Computed values

At the r²SCAN level, La2GeS5 (space group Pbam) shows a heat of formation of -1.68 eV/atom. At the optB88-vdW level, a (11$\bar{2}$0)-oriented surface of MoWTa$_{2}$C$_{4}$ (space group No. 156) (slab thickness = 7.4 Å) shows a work function Φ of 4.53 eV. According to vdW-DF3-opt1, the (11-20) surface of La3N2S (space group P-3m1) (7.6 Å film) has a theoretical VBM–CBM gap of 0.00 eV. According to AM05, a (001)-oriented surface of scheelite-type sodium perrhenate (slab thickness = 8.7 Å) has an EA of 4.24 eV. At the rVV10 level, a 2D sheet of Sn$_{3}$Ti$_{2}$Se$_{10}$ (space group No. 12) (thickness 1 layer) shows a mean nearest-neighbour distance of 2.650 Å, a thickness d from the bottommost to the topmost atom of 3.315 Å, a lattice parameter a of 3.720 Å and a b lattice parameter of 16.88 Å. At the PET-OMAD-S (machine-learned potential) level, Hf3Sc3Au8 (space group Amm2) shows a shear sound speed (polycrystalline) of 1.946 km/s and a Debye characteristic temperature from elastic data of 245.0 K. At the HSE06 level, Pd3Ag (space group Cmmm) shows a D(E) averaged from about 0.4 eV below to about 0.4 eV above E$_{F}$ of 0.737 states/eV per atom. At the MS1 level, a slab model of the (100) surface of CaScTaIr2 (about 9 Å thick) shows a D(E) averaged from about 0.2 eV below to about 0.2 eV above E$_{F}$ of 0.832 states/eV per atom. At the r²SCAN level, a Fe-on-Pt substitution in ZnAgAuPt (space group No. 99) (site fraction 1/8) shows a substitution energy E$_{sub}$ of 1.13 eV. At the HSE06 level, the (101) surface of PrZnSbO (space group P4/nmm) (3.7 Å film) (remark: doubtful) shows an ionization energy of 3.38 eV. According to r²SCAN, In substituting for Sr in rock-salt SrO (space group Fm-3m) (1 in 16) has a substitution energy E$_{sub}$ of 4.33 eV. According to HSE06, a (101)-oriented surface of Nb$_{4}$SiBi$_{2}$ (space group No. 140) (slab thickness = 11.1 Å) (remark: doubtful: it includes the strain energy of another functional's geometry) has an E$_{surf}$ of 1.70 J/m².